Calculated properties

formula, space group, case, theory, remark, result
TiNi2Cu, #59, -, EAM (force field), -, mean atomic volume 13 Å³ per atom
ScNbCo2Sb2, Pmn21, -, HSE06, -, computed E_gap 1.2 eV
Sr2LuBiO6, C2/m, "neutral Sr interstitial, 30-atom cell", MN15, -, computed energy gap between occupied and unoccupied states 3.397 eV
Na4Al3GaP4H4, Cm, -, r²SCAN, -, mass density 2.239 g/cm³; mean distance to the closest neighbouring atom 2.011 Å; cell parameter a 22.44 Å; cell length b 3.849 Å; unit-cell edge length c 6.664 Å; β (conventional cell) 107.3 deg
Zr3PtCu2Al3, #157, "neutral zirconium vacancy, supercell of 27 atoms", LDA, -, N(E) within ~0.4 eV of EF 0.665 states/eV per atom
YPd2Zn4(1 0 0), #136, slab thickness = 3.7 Å, optB88-vdW, doubtful, N(E) within ~0.2 eV of EF 0.636 states/eV per atom
MgZrPd2, Cmcm, -, LDA, -, N(E) within ~0.4 eV of EF 0.634 states/eV per atom
TaWN, #157, -, MACE-MPA-0 (machine-learned potential), -, mean atomic volume 13 Å³ per atom